Simulation summary

[r²SCAN+U] Ruddlesden-Popper Sr2FeO4 (remark: the magnetic order is undecided): magnetic moment = 0.57 μ_B/atom
[DFT (r2SCAN)] Pt3Zn (P2/m): mass density = 18.28 g/cm3, energy relative to the most stable decomposition products = 23 meV per atom, cohesion energy = 4.97 eV atom⁻¹, D(E_F) = 0.67 per eV per atom
[DFT (r2SCAN)] LiMgH3 (R3c): E_f = -0.34 eV atom⁻¹
[DFT-PBE] Cl–Si–O–Si–Cl surface dimer under −1% strain: strain and steric energy = 0.53 eV per dimer, ionization energy E_I = 5.57 eV
[DFT (r2SCAN)] MgRh2Ge (I4/mmm): E_f = -0.63 eV atom⁻¹
[DFT (r2SCAN)] YMgH5 (P4/mmm): E_f = -0.46 eV atom⁻¹
[DFT-PBE] 0.165% Zr-doped Cu with 75 nm grains and Σ5(310) GBs: Q_GB (host metal, covered boundary) = 1.36 eV, E_segr = -1.80 eV
[DFT (r2SCAN)] CaYNi4 (F-43m), H_i center: H binding energy (one added atom) = 0.42 eV, effective volume of one added hydrogen atom = 4.8 Å^3, change in total magnetic moment of the cell on adding one H atom = -0.73 μB